With HSE06 on r²SCAN+rVV10 geometries, we obtain for anatase-structured TiO2–SnO2 ordered as a (100) superlattice (3:1 cation layers per repeat, no external stress) (remark: not checked against measurements) an energy relative to 0.75 anatase TiO2 + 0.25 rutile SnO2 of 114.0 meV per formula unit.